First-principles data

| crystal | space group | system | method | remark | result |
|---|---|---|---|---|---|
| As₅GaIn₄ | Imm2 | (100) facet, 8.6 Å thin film | CHGNet 0.3.0 (machine-learned potential) | - | surface energy per unit area 0.2 J/m2 |
| N₃NbTa₂ | Amm2 | - | PBEsol | - | density of states within about 0.4 eV of the Fermi energy 0.082 states/eV per atom |
| CdIrO₆Sr₃ | R3̄c | - | PBE | doubtful | density of states within about 0.4 eV of the Fermi energy 0.340 states/eV per atom; spin polarization ratio near the Fermi energy -44.78 % |
| NbScSi₄ | Amm2 | - | SevenNet-l3i5 (machine-learned potential) | - | E_f -0.5 eV per atom |
| SeTeW | - | neutral vacancy on the tungsten sublattice (VW) in a sheet, 36-atom supercell | PBEsol | - | highest spin magnetic moment among all atomic sites 0.109 μ_B |
| Ge₃N₈Si₃ | C2 | gallium-on-silicon substitution (GaSi) (site 2 of 2), 1 out of 6 | PBE | - | net μ_spin per cell 1 μ_B; highest spin magnetic moment among all atomic sites 0.116 μ_B |
| PbSiZr₂ | Pmn2₁ | (100) facet, 8.0 Å thin film | LDA | - | electron work function 4.1 eV |
| CoNi | Fd3̄m | (001) facet, 6.9 Å thin film | rev-vdW-DF2 | - | density of states within about 0.2 eV of the Fermi energy 1.320 states/eV per atom; spin polarization ratio near the Fermi energy -71.32 %; highest spin magnetic moment among all atomic sites 1.812 μ_B |